monoclinic RbPuCl₅ in No. 15; r²SCAN+U; energy above hull 37 meV/atom; density 3.48 g/cm³
rhombohedral Ca₂MnWO₆ in No. 146; r²SCAN+U; electron density of states mass 7.3 m_e; effective density of conduction states at 300 K 4.9e+20 per cm³; distance to the next conduction band of its spin 0.04 eV; hole mass 8.9 m_e; hole density of states mass 13 m_e; effective density of valence states at 300 K 1.1e+21 per cm³